DFT results

[MACE-MPA-0 (machine-learned potential)] Co6BSn2 (Fm-3m, #225): cell volume per atom = 12.1 Å^3/atom